C₂GeSi₅Sn₂ in Cm, #8 | BLYP (remark: doubtful: it includes the strain energy of another functional's geometry) | mixing enthalpy with respect to Cm SnSi₃C and Cm SnGe₃C: -33.53 meV/atom